Calculated properties

[self-consistent phonons (a learned potential corrected by r2SCAN+rVV10, on DFT's structure as the potential relaxed it when warm)] Ta3Te in C2/m, monoclinic, temperature: 1000: SCPH lowest static phonon frequency of the superlattice at 1000 K with an interatomic potential corrected to the r2SCAN level = 20 1/cm, static ω of the softest cell-doubling phonon (T = 1000 K, SCPH, r²SCAN-corrected ML potential) = 22 1/cm, static ω(Γ) of the lowest optical branch at T = 1000 K (SCPH, ML potential corrected to r2SCAN) = 27 1/cm, degree of anharmonicity at 1000 K with zero-point vibrations included (SCPH, ML potential corrected to r2SCAN) = 0.30, SCPH volume V at T = 1000 K with an interatomic potential corrected to the r2SCAN level = 22.20 Å³ per atom, vibrational free energy at 1000 K from SCPH with an r2SCAN-corrected potential = -465.0 meV/atom